{"formula": "DyCuPb", "sg": "P63mc", "xc": "r²SCAN, from the Fermi surface", "mean plasma energy ħω_p [eV]": 2.03}